Calculated properties

Crystal; Space group; Functional; Density of states within about 0.4 eV of the Fermi level [states/eV per atom]; Spin polarisation near the Fermi level [%]; Largest spin moment on one atom [μB]
CrCo2Ge; Cmmm; PBEsol; 0.782; 74.55; 1.959